First-principles data

[r²SCAN+U+rVV10] V2OF8 (#2): magnetic moment = 0.00 μB/atom
[HSE06+D3] SnSi35C36 (#156): formation energy from the elements = -0.31 eV/atom
[DFT (PBEsol)] Ta6CN2 (P312), (2-1-11) surface: E_surf = 2.83 J/m2
[DFT (r2SCAN)] NiCo28 (#217): elongation of the Wulff shape = 1, Wulff shape flatness = 1, area-weighted mean surface energy from the Wulff construction = 2.49 J/m2, nanoparticle formation energy (size 5 nm) = 0.252 eV/atom, particle sphericity from the Wulff construction = 0.98
[r²SCAN+rVV10] SnCa3Se4 (#65): theoretical Eg = 1.97 eV
[DFT (r2SCAN)] ZrCaP2 (#141): magnetic moment = 0.00 μB/atom
[DFT (r2SCAN)] BiAlAgY4Ca (#11), neutral Bi vacancy defect, Bi-rich conditions: formation energy E_f = 3.15 eV
[r²SCAN+U] NiGeO6H6 (#4): volumetric mass density = 3.44 g/cm^3, signed distance to the hull of all other phases (positive above) = 16 meV per atom
[RPA, on RPBE's structures] IrRu2Ti2Hf (11-20) (#164), sites: 2: CO adsorption energy E_ads calculated within the random-phase approximation (RPA) = -1.84 eV
[r²SCAN+rVV10] KNa5C6O12 (100) (#2): E_surf = 0.39 J/m2
[DFT (r2SCAN)] ThNH (#62): theoretical Eg = 2.51 eV
[DFT (r2SCAN)] Ba4AgHgGeSb (P4/mmm), (112) surface: E_surf = 0.49 J/m2